{"compound": "tetragonal Al3 Ru2", "space_group": "I4/mmm, No. 139", "system": "atomic site-swapping disorder, long-range order parameter S = 0.90 (S = 1 fully ordered, S = 0 fully random), ferromagnetic starting moments", "method": "DFT-PBEsol", "remark": "relaxed without spin", "mean size of an atom's magnetic moment [μB]": 0.01, "largest size of an atom's magnetic moment [μB]": 1.15}
{"compound": "Ni₄₅Al₃₀N₂₅ as a non-crystalline solid", "system": "melt-quenched, aligned starting moments", "method": "LDA on PBEsol geometries", "remark": "its elements have begun to separate, so it may depend on the cell's size; a learned potential made the glass", "mean size of an atom's magnetic moment [μB]": 0.00, "largest size of an atom's magnetic moment [μB]": 0.23}
{"compound": "orthorhombic Ni2 Si1", "space_group": "Pnma, No. 62", "system": "randomly distributed substitutional Ni on Si sites, defect concentration 19% on the Si sublattice, 6.2 per 100 sites overall, FM starting configuration", "method": "DFT-PBEsol", "mean size of an atom's magnetic moment [μB]": 0.00, "largest size of an atom's magnetic moment [μB]": 0.04}
{"compound": "cubic Co1 Si1", "space_group": "P2₁3, No. 198", "system": "randomly distributed substitutional Co on Si sites, defect concentration 6% on the Si sublattice, 3.1 per 100 sites overall, FM starting configuration", "method": "LDA on PBEsol geometries", "mean size of an atom's magnetic moment [μB]": 0.08, "largest size of an atom's magnetic moment [μB]": 1.54}